We ran MACE-MPA-0 (machine-learned potential) on Ba4ZrTa2RuO12 (R-3m) (remark: doubtful: the cell and its end members may not have kept one structure) and found that its ΔE_mix vs. R3̄m Ba₄ZrRu₃O₁₂ and R3̄m Ba₄ZrTa₃O₁₂ is -128.5 meV atom⁻¹.

We ran r²SCAN on a neutral vacant Th site (Va(Th)) in RaThN₂ (P6₃/mmc) (supercell size: 32 atoms) and found that its total spin magnetic moment of the cell is 4 μ_B and its max. atomic spin moment ms is 0.537 μ_B.